| Crystal | Symmetry | System | Functional | min. optical phonon freq. at Γ (imag. as negative) [cm^-1] |
|---|---|---|---|---|
| AsGaIn3N3 | P3m1, no. 156 | +2% isotropic strain within the (11-20) plane | GFN1-xTB (tight binding) | 26.81 |